{"compound": "cubic boron nitride", "system": "boron vacancy, charge 0, spin 3/2, about Td symmetry, nucleus: B with 4 N at 1.52 to 1.58 Å, 1.52 Å from the atom with the most spin, mean of 12 alike", "method": "DFT-HSE06", "remark": "in a test radical the isotropic part was over 25% off the all-electron value", "principal ¹¹B hyperfine value (smallest in size) [MHz]": -3.70, "principal ¹¹B hyperfine value (middle in size) [MHz]": -6.40, "principal ¹¹B hyperfine value (largest in size) [MHz]": -7.01, "core-polarization part of the isotropic ¹¹B hyperfine coupling [MHz]": 0.54}